Simulation summary

At the DFT-LDA level, orthorhombic BaZn2As2 (space group Pnma) (under uniaxial strain of +3% in the [100] direction, other dimensions fixed) shows a uniaxial stress σ (positive in tension) of 2.394 GPa.
According to r²SCAN, Th2Sn3Bi3 (space group R-3m) (-3% uniaxial strain along [0001]) has a uniaxial stress σ (positive in tension) of -2.451 GPa.
At the GGA-PBE level, monoclinic ordered Ge2.5Si0.5N4 (space group Pm) (under uniaxial strain of +2.25% in the [010] direction, other dimensions fixed) shows a uniaxial stress σ (positive in tension) of 8.556 GPa.
At the GGA-PBEsol level, Cu4Cl3Br (space group P3m1) (+2.4% uniaxial strain along [1-100], other dimensions held) (remark: doubtful) shows a uniaxial stress σ (positive in tension) of 1.692 GPa.
According to MEAM (force field), trigonal LiMg2 (space group P-3m1) (uniaxial strain ε = +2.25% along [11-20]) has a uniaxial stress σ (positive in tension) of 0.666 GPa.
At the GGA-PBE level, tetragonal LiCu2P2 (space group I4/mmm) (under uniaxial strain of +2.4% in the [001] direction, other dimensions fixed) (remark: doubtful) shows a uniaxial stress σ (positive in tension) of 4.539 GPa.
According to GGA-PBEsol, CuIn3As2Se2 (space group P-4m2) (+1.5% uniaxial strain along [110]) (remark: doubtful) has a uniaxial stress σ (positive in tension) of 0.588 GPa.
According to GGA-PBEsol, orthorhombic NiCu3Al4 (space group Pmmm) (uniaxial strain ε = +1.2% along [100]) has a uniaxial stress σ (positive in tension) of 1.147 GPa.
At the GGA-PBE level, Sr2CuO3 (space group Immm) (+0.75% uniaxial strain along [010]) (remark: doubtful) shows a uniaxial stress σ (positive in tension) of 1.001 GPa.
At the rev-vdW-DF2 level, trigonal PbSi3C3Sn (space group P3m1) (uniaxial strain ε = -1.5% along [11-20]) shows a uniaxial stress σ (positive in tension) of -3.640 GPa.
At the GGA-PBEsol level, gamma-TiCu (space group P4/nmm) (uniaxial strain ε = +1.5% along [110]) (remark: doubtful) shows a uniaxial stress σ (positive in tension) of 2.713 GPa.
At the GGA-PBE level, orthorhombic strontium stannate (space group Imma) (under uniaxial strain of +2.4% in the [100] direction, other dimensions fixed) shows a uniaxial stress σ (positive in tension) of 5.452 GPa.
According to r²SCAN, LiLaBi2 (space group P4/nmm) (-0.75% uniaxial strain along [110]) has a uniaxial stress σ (positive in tension) of -0.759 GPa.
According to DFT-LDA, Ge2Si (space group Pmn21) (-4.5% uniaxial strain along [001], other dimensions held) has a uniaxial stress σ (positive in tension) of -6.215 GPa.
At the GGA-PBEsol level, phenacite-type germanium(IV) nitride (under uniaxial strain of -2.25% in the [1-100] direction, other dimensions fixed) shows a uniaxial stress σ (positive in tension) of -6.701 GPa.
According to WC, gallium(III) nitride (uniaxial strain ε = -1% along [1-100]) (remark: doubtful) has a uniaxial stress σ (positive in tension) of -3.165 GPa.
At the DFT-LDA level, rhombohedral Au4InBi (space group R3) (uniaxial strain ε = +3% along [0001]) shows a uniaxial stress σ (positive in tension) of 1.849 GPa.
According to rev-vdW-DF2, monoclinic Cu2WS2Se2 (space group P2) (uniaxial strain ε = +4.5% along [010]) (remark: doubtful) has a uniaxial stress σ (positive in tension) of 3.850 GPa.
At the AM05 level, wurtzite copper iodide (uniaxial strain ε = +3% along [0001]) (remark: doubtful) shows a uniaxial stress σ (positive in tension) of 2.032 GPa.
According to EAM (force field), orthorhombic Co2PtPd (space group Cmmm) (uniaxial strain ε = -1% along [001]) has a uniaxial stress σ (positive in tension) of -1.840 GPa.
According to GGA-PBE, tetragonal NaZnP (space group P4/nmm) (uniaxial strain ε = -1.5% along [001]) has a uniaxial stress σ (positive in tension) of -0.996 GPa.
According to GGA-PBE, monoclinic InAl5 (space group P2/m) (uniaxial strain ε = -1.2% along [001]) has a uniaxial stress σ (positive in tension) of -1.611 GPa.
According to GGA-PBE, tetragonal Mn6SnGeC2 (space group P4/mmm) (uniaxial strain ε = +2% along [001]) (remark: doubtful) has a uniaxial stress σ (positive in tension) of 5.712 GPa.
At the GGA-PBEsol level, monoclinic Ru2Ni2CuAl5 (space group P2/m) (uniaxial strain ε = +2.4% along [001]) (remark: doubtful) shows a uniaxial stress σ (positive in tension) of 4.675 GPa.
At the GGA-PBEsol level, Nb4C3Si MAX phase (uniaxial strain ε = -2% along [0001]) shows a uniaxial stress σ (positive in tension) of -4.535 GPa.
At the GGA-PBEsol level, tetragonal ordered Ba0.5Sr0.5Bi3 (space group P4/mmm) (uniaxial strain ε = -1% along [100]) shows a uniaxial stress σ (positive in tension) of -0.227 GPa.
According to GGA-PBEsol, trigonal FeCoO2 (space group P3m1) (uniaxial strain ε = +1.5% along [0001]) (remark: doubtful) has a uniaxial stress σ (positive in tension) of 1.085 GPa.
According to WC, orthorhombic Sn2CSi5 (space group Cmm2) (uniaxial strain ε = -1% along [100]) has a uniaxial stress σ (positive in tension) of -0.907 GPa.
At the r²SCAN level, L12 PtAu3 (space group Pm-3m) (+1% uniaxial strain along [111], other dimensions held) shows a uniaxial stress σ (positive in tension) of 2.110 GPa.
According to DFT-LDA, tetragonal BaPbZr2O6 (space group P4/mmm) (uniaxial strain ε = -3% along [110]) has a uniaxial stress σ (positive in tension) of -6.924 GPa.
According to GGA-PBE, monoclinic CdZn3Se3Te (space group Cm) (uniaxial strain ε = -1.2% along [010]) has a uniaxial stress σ (positive in tension) of -0.717 GPa.
At the GGA-PBEsol level, Zn3CdSn2O8 (space group Pm) (-3.6% uniaxial strain along [001], other dimensions held) shows a uniaxial stress σ (positive in tension) of -6.649 GPa.